First-principles data

| crystal | symmetry | theory | heat of formation [eV per atom] |
|---|---|---|---|
| Li$_8$Mn$_2$Pt$_3$RuO$_{16}$ | P1 | r²SCAN+U | -1.65 |
| K$_2$PdSe$_2$ | Immm | DFT (PBE) | -0.91 |